| Compound | Space group | Functional | Electron band mass [mₑ] |
|---|---|---|---|
| TiSeHBr | #160 | rev-vdW-DF2 | 1.15 |